r²SCAN ΔSCF on r²SCAN+rVV10 geometries gives a surface Zr atom (bonded to 6 O, and to N of the adsorbate; 1.8 Å below the adsorbate-free surface's top heavy atom; one of 2 alike) beside reacted benzotriazole (split into C6H4N3 (on Zr) and H (on O)) on hydroxyl-covered monoclinic ZrO2(-111) with a bridging OH density of 4.5 × 10¹⁴ cm⁻² (surface coverage 0.75 nm⁻²) (remark: its lab check passed, but had no case like this; its calibration, in a metal, may not carry over; other products may be lower; less sure for a transition metal in a compound) a binding energy Eb of the zirconium 3d5/2 level with respect to the vacuum level of the surface without adsorbates (calibrated to one measured line) of 186.12 eV.